Simulation summary

1. AcCoTcO6 in P312: r2SCAN+U ΔE to next VB (same spin) 0.78 eV
2. TlMnSnCl5 in C2/c: r2SCAN+U+rVV10 ΔE to next VB (same spin) 0.32 eV